Computed values

* TiCoAl4 [No. 38], (0 1 0)-oriented surface, 7.8 Å film: EAM (force field) E_surf 1.15 J m⁻²